r²SCAN predicts that a complex of a F-on-O substitution and an Al-on-Sc substitution in cubic scandium oxide (Ia-3, #206) (charge 0, C1 symmetry, atom: the defect's Al, with 5 O and 1 F as neighbours) has a largest eigenvalue of the on-site force-constant matrix (all other atoms held fixed) of 18.4 eV/Å², an intermediate principal value of the onsite force-constant tensor Φ$_{ii}$ (all other atoms clamped) of 15.1 eV/Å² and an on-site IFC (softest axis, other atoms fixed) of 12.1 eV/Å².